First-principles data

formula & space group & system & functional & remark & result \\
\hline
Na2Li2RuO4 & C2/m & - & TASK & not the ground state & largest spin moment on one atom 1.540 μB \\
TiMo2W3PtAl & P1 & - & EAM (force field) & - & transverse speed of sound in a polycrystal 2.803 km/s; elastic Debye temperature 366.5 K \\
Ba2ZnIn3Ga4 & P-4m2 & neutral Ga vacancy (site 3 of 3), 30-atom cell & r2SCAN & - & density of states within about 0.4 eV of the Fermi level 0.346 states/eV per atom \\
Nb$_5$BGe$_3$ & No. 193 & neutral vacancy on the Nb sublattice (V$_\text{Nb}$) (17-fold site), 36-atom supercell, referenced to the pure elements & HSE06 & doubtful: it includes the strain energy of another functional's geometry & formation energy 3.0 eV \\
Ag$_2$Co$_6$CuIrAl$_6$ & No. 107 & - & AM05 & - & magnetic moment 0.5 μB/atom \\
LaPdGaAl$_2$ & - & film, in (100) orientation,, ~9 Å thick ({100} of the parent tetragonal lattice), outermost Al replaced by Tl & BEEF-vdW & - & density of states within about 0.2 eV of the Fermi level 0.648 states/eV per atom \\
ordered Hf$_{0.5}$Ti$_{1.5}$Ga & No. 26 & - & PBEsol & - & bulk modulus 127 GPa \\
Cu$_2$SiS$_3$(100) & No. 36 & t$_{film}$ = 5.4 Å & r2SCAN & - & electron affinity 3.6 eV \\